{"formula": "p(2×2)-O/Ir(111) (0.25 ML, fcc hollow)", "case": "Cl atom (in ClHSi; bonded to Si, and to Ir of the surface) of reacted SiH2Cl2 (split into ClHSi (on Ir and O), OH (with O from the slab, with no bond to the surface) and Cl (on Ir)), coverage = 0.98/nm2", "xc": "PBEsol ΔSCF on r²SCAN+rVV10 geometries", "remark": "its lab check passed, but had no case like this; other products may be lower", "Cl 2p3/2 BE (vs. EF, one-point calibration to experiment) [eV]": 198.75}